## InAl$_{3}$P$_{4}$ (P-43m), Ti replacing Al (Ti$_\text{Al}$), chemically ordered alloy
r²SCAN results
Q$_{Bader}$(Ti), q = +1: 1.66 e
Q$_{Bader}$(Ti), q = 0: 1.53 e
Q$_{Bader}$(Ti), q = -1: 1.33 e